Simulation summary

wurtzite GaN, (0001) film at -2% biaxial strain, uniform polarization reversal through the layered hexagonal structure / DFT-r2SCAN / ferroelectric polarization Ps along c, half of the total reversal 2P_s 142.0 μC/cm2
pair of neutral Ca and Hg atoms in vacuum, energetically most favorable electronic state identified / scalar-relativistic r²SCAN / highest occupied molecular orbital (HOMO) energy at r = 0.7 Å -3.71 eV / highest occupied molecular orbital (HOMO) energy at r = 0.8 Å -3.62 eV / highest occupied molecular orbital (HOMO) energy at r = 0.9 Å -3.71 eV / highest occupied molecular orbital (HOMO) energy at r = 1 Å -3.78 eV / highest occupied molecular orbital (HOMO) energy at r = 1.1 Å -3.76 eV / highest occupied molecular orbital (HOMO) energy at r = 1.2 Å -3.66 eV
low-density amorphous InGaZnO4 (5.24 g/cm³), In atom (neighbours O at 2.10, 2.11, 2.12, 2.14 and 2.17 Å; nearest metal Ga at 3.13 Å; 4.79 Å from the defect) at an O vacancy (charge +1; the missing O was bonded to 2 Ga and 2 Zn; nearest metals Ga at 1.7 Å, Zn at 2.1 Å, Zn at 2.3 Å, Ga at 2.6 Å and Zn at 3.5 Å) / DFT-r2SCAN (remark: not checked against measurements; a learned potential made the glass; the structure isn't a minimum in HSE06; this method's Ga and In couplings were 30 to 70% too small in two measured radicals; the isotropic part lacks core polarization; this form is never the stable one in HSE06) / a_iso(¹¹⁵In) 157 MHz / principal ¹¹⁵In hyperfine coupling constant of least magnitude 153 MHz / principal hyperfine parameter Aii of ¹¹⁵In (second largest in magnitude) 153 MHz / ¹¹⁵In hyperfine interaction along the principal axis of strongest coupling 164 MHz
N in place of one Al atom 2.5 Å below the Al/Sc-terminated Al3Sc(111) surface, N relaxes off the site / r²SCAN+rVV10 on rescaled rev-vdW-DF2 geometries (remark: the same calculation in rev-vdW-DF2 missed its lab check on pure metals) / reaction energy of N-for-Al substitution by NH3 gas, with 3/2 H2(g) and solid Al as by-products 0.86 eV / solute segregation energy (zero at the corresponding site 4.9 Å deep, negative where this site is more stable) -0.14 eV